Within HSE06, a Si vacancy near the SiO2/4H-SiC(11-20) interface (interface 1, 2.3 Å deep in SiC (4H polytype), site with C coordination number 4) (remark: one site in one model; the defect moves or rebonds away from this site; its rebonding leaves an atom further out short of a bond; a broken-symmetry spin state; this method missed its lab check) is found to have an ε_vert(+1 → 0) − E_VBM of 4H-SiC of 2.80 eV, an E_rel (q: +1 → 0, after the vertical transition) of 0.94 eV, an ε_vert(0 → +1) − E_VBM of 4H-SiC of 1.23 eV, an E_rel (q: 0 → +1, after the vertical transition) of 0.63 eV and a ΔQ (+1/0) of 4.0 amu^½ Å.
C_i near the Al2O3/4H-SiC(0001) interface (1.0 Å into the amorphous Al2O3 from interface 1, the Si face, (0001), of 4H-SiC against Al2O3, bonded to 1 O + 1 Si at charge +2, bonded to 1 Al + 1 H + 1 O + 1 Si at charge -2) was studied in HSE06 (remark: one site in one model; includes a wider rearrangement of the stack; this method missed its lab check; includes rebonding), where its ε_vert(+1 → 0) − E_VBM of 4H-SiC equals 3.04 eV, its E_rel (q: +1 → 0, after the vertical transition) equals 1.46 eV, its ε_vert(0 → +1) − E_VBM of 4H-SiC equals -0.19 eV, its E_rel (q: 0 → +1, after the vertical transition) equals 1.77 eV and its ΔQ (+1/0) equals 7.4 amu^½ Å.